Simulation summary

Task: estimate the rev-vdW-DF2 result for an ordered monolayer of the alcohol C8H18O (R-OH → RO* + ½ H2, R = octyl) on bare Co(0001) (3.81 molecules per nm², 1 per cell) (remark: this kind of calculation missed its lab check; such changes were mostly too negative).
Answer: change in work function on coating -1.85 eV